Computed values

the reaction Rh(CH2CHCH2)3* + H* → Rh(CH2CHCH2)2* + CH3CHCH2* on Rh(111) precovered with 5.1 H per nm², 1.57 nm² cell; optB88-vdW//rev-vdW-DF2 (remark: the same calculation in rev-vdW-DF2 missed its lab check on clean surfaces' barriers; a lower path, on which other bonds change too, may exist; the path may rise further; only an estimate, as no saddle converged); E_TS − E_IS, with the reactants adsorbed separately as the initial state 0.43 eV
reaction Ru(CH2CHCH2)2(cod)* + O* → Ru(CH2CHCH2)(cod)* + CH2CHCH2O* on Ru(0001) precovered with 7.5 O per nm², 1.59 nm² cell, cod: 1,5-cyclooctadiene; optB88-vdW//rev-vdW-DF2 (remark: the same calculation in rev-vdW-DF2 missed its lab check on clean surfaces' barriers; the barrier may be too high, as the path starts above the reactants' lowest state; only an estimate, as no saddle converged); E_TS − E_IS, with the reactants adsorbed separately as the initial state 1.48 eV
the reaction MoH2Cp2* + O* → MoH2(cyclo[CCHCHCHCH])(Cp)* + OH* on Mo(111); RPBE//rev-vdW-DF2 (remark: an adsorbate's ring lies on the surface, and has nearly left its metal; further bonds break past the saddle); E_TS − E_IS, with the reactants adsorbed separately as the initial state 1.22 eV
the reaction Ir(CH2CHCHCH2)* + O* → Ir(CH2CHCHCH)* + OH* on Ir(100); rev-vdW-DF2 (remark: this method missed its lab check); E_TS − E_IS, with the reactants adsorbed separately as the initial state 1.07 eV